DFT results

Crystal, System, Theory, Remark, Segregation energy from its most stable site in bulk Mo (negative if bound) (most stable site) [eV]
Al at the Σ13(510)[001] symmetric tilt GB in bcc Mo, solute coverage 1.32 atoms/nm², r²SCAN, this method missed its lab check, -0.31